Simulation summary

Compound & Symmetry & System & Method & Result \\
\hline
LaOs2Zn2C & P4/mmm & - & vdW-DF-cx & mean density of states in a window of roughly ±0.2 eV centred on EF 0.535 states/eV per atom; G_VRH 102.8 GPa; VRH Young's modulus 260.1 GPa; elastic stiffness coefficient c11 416.5 GPa; elastic stiffness coefficient c12 105.0 GPa; elastic stiffness coefficient c13 94.86 GPa \\
NaCl-type YSe & - & under an applied pressure of 4.5 GPa & DFT (LDA) & mean density of states in a window of roughly ±0.2 eV centred on EF 0.486 states/eV per atom; Fermi-surface average of vF 8.569 10⁵ m/s \\
Ga2AlP2As & I4/mmm & keeping the In2AlP2As lattice & PBEsol+D3(BJ) & mean density of states in a window of roughly ±0.2 eV centred on EF 0.545 states/eV per atom \\
ZnNi3S4 & P-43m & - & WC & mean density of states in a window of roughly ±0.2 eV centred on EF 0.856 states/eV per atom \\
WNiAl & Cmmm & - & rSCAN & mean density of states in a window of roughly ±0.2 eV centred on EF 0.592 states/eV per atom \\
TaNbC2 & P-6m2 & - & SCAN & mean density of states in a window of roughly ±0.2 eV centred on EF 0.350 states/eV per atom \\
AlB2-type ZrB2 & - & +2% [0001] uniaxial strain & DFT-PBEsol & mean density of states in a window of roughly ±0.2 eV centred on EF 0.103 states/eV per atom; elastic strain energy 4.879 meV atom⁻¹; uniaxial tensile stress (negative in compression) 7.774 GPa \\
Si7C & Pm & under an applied pressure of 5 GPa & DFT (r2SCAN) & mean density of states in a window of roughly ±0.2 eV centred on EF 0.058 states/eV per atom \\